First-principles data

| Compound | Space group | Case | Method | Remark | Result |
|---|---|---|---|---|---|
| BaSbBiO6 | P312 | - | DFT (r2SCAN) | - | volume 16.7 Å³/atom |
| KNaCa₂Cl₂Br₄ | Amm2, #38 | - | hybrid DFT (HSE06) | - | computed band gap 5.61 eV |
| LuPd₂Ga₂ intermetallic | I4/mmm, #139 | - | OFR2 | - | density of states within about 0.2 eV of the Fermi level 0.591 states/eV per atom |
| Ga₂Al₂PAs₃ | P3m1, #156 | - | DFT-PBEsol | - | volume 22.1 Å³/atom |
| IrPtAl₂ intermetallic | Cmmm, #65 | - | hybrid DFT (HSE06) | - | transverse speed of sound in a polycrystal 2.838 km/s; elastic Debye temperature 392.9 K |
| TaNbMo2C3 | R3m | - | DFT (r2SCAN) | - | density of states within about 0.2 eV of the Fermi level 0.453 states/eV per atom |
| InAl₄N₂P₃ | R3m, #160 | (101̄0)-plane biaxial strain: +1% | r2SCAN+rVV10 | - | volume 17.4 Å³/atom |
| Fe₂Pt₃ intermetallic | I4/mmm, #139 | using the Fe₂Ni₃ cell parameters | DFT (r2SCAN) | without LO-TO splitting | highest zone-center phonon 409 cm-1 |
| W5Ag | Cmmm | -2% biaxial strain in the (001) plane | hybrid DFT (HSE06) | - | volume 15.7 Å³/atom |
| MnCo intermetallic | Pmma, #51 | 2 GPa | DFT (r2SCAN) | - | longest distance from Mn to its first shell of neighbours 2.457 Å; change in volume -0.639 % |
| lead oxide PbO₂ | C2/m, #12 | 3 GPa | SevenNet-0 (machine-learned potential) | - | lowest optical phonon at the zone centre (negative if imaginary) 65.74 cm⁻¹ |
| TaVPd₂ intermetallic | P4mm, #99 | - | DFT (LDA) | doubtful: it includes the strain energy of another functional's geometry | energy of mixing from TaPd and VPd in the P4/nmm structure 9.279 meV/atom |
| cesium thallium barium bromide CsTlBa₂Br₆ | R3, #146 | - | DFT-PBEsol | - | static dielectric constant 7.5 |
| TiAlCo4 | F-43m | - | DFT (r2SCAN) | doubtful | spin polarisation near the Fermi level -41.37 % |
| Pd5In | R32 | - | DFT-PBEsol | - | density of states within about 0.2 eV of the Fermi level 0.853 states/eV per atom; shear modulus (Hill average) 53.73 GPa; Young's modulus (Hill average) 146.8 GPa; elastic constant C11 270.5 GPa; elastic constant C12 154.9 GPa; elastic constant C13 126.2 GPa |
| Zr₃NiAgCuAl₃ | P6̄, #174 | - | DFT (r2SCAN) | doubtful | resistivity from phonons at 300 K (in the basal plane) 235.4 μΩ cm; resistivity from phonons at 300 K (along c) 45.42 μΩ cm; electron-phonon coupling constant λ 0.395; electrons' mean free path at 300 K 3.634 nm |